Computed values

Task: estimate the GGA-PBEsol result for Ag1 Cu12 Ge2 Ni1 (Imm2).
Answer: N(E) within ~0.4 eV of EF 0.339 states/eV per atom

Task: estimate the optB88-vdW result for Al6 As1 N4 P1 (P3m1) (on the lattice of Ga6N4PAs).
Answer: N(E) within ~0.4 eV of EF 0.076 states/eV per atom

Task: estimate the LDA result for Se8 V1 W3 (P6̄m2).
Answer: N(E) within ~0.4 eV of EF 0.239 states/eV per atom, spin polarization ratio near the Fermi energy -6.71 % and largest atomic spin magnetic moment 0.675 Bohr magnetons

Task: estimate the r²SCAN result for HfCoSi (Pnma) (+2.4% biaxial strain in the (001) plane).
Answer: N(E) within ~0.4 eV of EF 0.654 states/eV per atom and ⟨σ∥⟩ (tension positive) 6.999 GPa

Task: estimate the TASK result for S10 V4 Zr1 (P3̄m1).
Answer: N(E) within ~0.4 eV of EF 0.394 states/eV per atom, spin polarization ratio near the Fermi energy 87.82 % and largest atomic spin magnetic moment 1.376 Bohr magnetons

Task: estimate the LAK result for Al9 Cu4 Pt2 (P3̄m1).
Answer: N(E) within ~0.4 eV of EF 0.224 states/eV per atom

Q: What does r2SCAN+D3(BJ) give for ordered Hf₀.₂₅Zr₀.₇₅S₀.₂₅Te₁.₇₅ (P3m1) (at 4.5 GPa)?
A: The N(E) within ~0.4 eV of EF is 0.283 states/eV per atom.

Q: What does HSE give for Ge1 Pd1 Ti1 (Pnma)?
A: The N(E) within ~0.4 eV of EF is 0.222 states/eV per atom.

Task: estimate the HSE result for ordered CdS₀.₃₇₅Se₀.₅Te₀.₁₂₅ (P4/mmm).
Answer: N(E) within ~0.4 eV of EF 0.042 states/eV per atom

Q: What does OFR2 give for Pt1 Ru1 Ta2 (Cmmm)?
A: The N(E) within ~0.4 eV of EF is 0.584 states/eV per atom.

Q: What does LDA give for Cs1 In3 (I4̄m2) (-1.5% uniaxial strain along [001], other dimensions held)?
A: The N(E) within ~0.4 eV of EF is 0.173 states/eV per atom.

Q: What does r2SCAN-L give for K4 Ni1 O4 (C2/m) (no spin)?
A: The N(E) within ~0.4 eV of EF is 1.213 states/eV per atom.